DFT results

trigonal MgZn3Se2Te2 [P3m1, trigonal] by r2SCAN+D3(BJ) -> E_form -0.74 eV/atom
monoclinic InGaY4Sb6 [Cm, monoclinic] by MACE-MPA-0 (machine-learned potential) -> E_form -0.53 eV/atom
tetragonal Ti4S5 [I4/m, tetragonal] by PBEsol -> E_form -1.49 eV/atom
tetragonal ordered Mg0.6Cd0.4O [I4/mmm, tetragonal] by PBEsol -> E_form -2.04 eV/atom
orthorhombic TaWMo [Amm2, orthorhombic] by SG4 (remark: doubtful: it includes the strain energy of another functional's geometry) -> E_form -0.11 eV/atom
Ge5S4Se [C2/m] by PET-OMat-S (machine-learned potential) -> E_form -0.20 eV/atom
cubic Na2CdPb [F-43m, cubic] by PBEsol -> E_form -0.16 eV/atom
tetragonal Cs2HgGeSe4 [I-42m, tetragonal] by r2SCAN+SOC -> E_form -0.85 eV/atom
tetragonal Zr2WRh [P4/mmm, tetragonal] by OFR2 -> E_form -0.36 eV/atom
ZnSe [I4/m] by HSE06 (remark: doubtful: it includes the strain energy of another functional's geometry) -> E_form -0.75 eV/atom [experiment: ZnSe (α, F-43m): formation enthalpy -157.8 kJ/mol (298.15 K, second-law evaluation, uncertainty 13, torsion-effusion vapour pressure)]
tetragonal Mg2BC2 [I4/mmm, tetragonal] by RPA@r2SCAN (remark: doubtful: it includes the strain energy of another functional's geometry) -> E_form 0.07 eV/atom
cubic HfNi4Au [F-43m, cubic] by r2SCAN+rVV10 -> E_form -0.44 eV/atom